According to r2SCAN with HSE06 band edges, a Nb<sub>i</sub> center in fergusonite NbLaO<sub>4</sub> in C2/c (defect formation energy minimized over growth conditions) has a formation energy E<sub>f</sub> of the defect with charge -1 for a Fermi level at the top of the valence band of 7.80 eV.
At the r2SCAN with HSE06 band edges level, a N<sub>O</sub> center in Sc<sub>2</sub>CaO<sub>4</sub> in Fd-3m (defect formation energy minimized over growth conditions) shows a formation energy E<sub>f</sub> of the defect with charge +2 for a Fermi level at the top of the valence band of -0.28 eV.